{"compound": "sodium strontium thallium chloride NaSr₂TlCl₆", "space_group": "R3", "system": "substitutional Ag on the Sr site (Ag_{Sr}) (site 2 of 2), 1 of 8 replaced", "method": "HSE06", "calculated largest E_g near the Fermi energy [eV]": 4.707, "total spin magnetic moment of the cell [μB]": 1, "largest single-site spin moment (m_max) [μB]": 0.369}
{"compound": "Mn2 O7 P1 V1", "space_group": "Cm", "system": "substitutional Zn on the Mn site (Zn_{Mn}), 1 of 8 replaced", "method": "HSE06", "calculated largest E_g near the Fermi energy [eV]": 2.057, "calculated electronic gap between occupied and empty levels [eV]": 2.057, "total spin magnetic moment of the cell [μB]": 35, "largest single-site spin moment (m_max) [μB]": 4.545}
{"compound": "Rh-Pt-Al compound Rh₂PtAl", "space_group": "I4̄m2", "method": "rev-vdW-DF2", "DOS near E_F (about ±0.4 eV) [states/eV per atom]": 1.001}
{"compound": "Hf-Sc-Zn-Al compound Hf₃ScZn₂Al₆", "space_group": "R3m", "method": "PET-OMAD-S (machine-learned potential)", "polycrystalline shear modulus in the Voigt-Reuss-Hill approximation [GPa]": 80.06, "Hill Young's modulus E_H [GPa]": 192.4, "highest zone-center phonon frequency of the computed cell [cm-1]": 465.2, "ΔH_mix relative to Sc₂ZnAl₃ (R3̄m) and Hf₂ZnAl₃ (R3̄m) [meV atom⁻¹]": 7.844, "isotropic Poisson ratio (VRH)": 0.201, "longitudinal sound velocity v_l (polycrystalline) [km/s]": 5.448}